gadolinium chloride (GdCl$_3$) (P6$_3$/m), (0001) surface plane, film thickness 4.0 Å
functional: DFT-r2SCAN
calculated band gap: 4.12 eV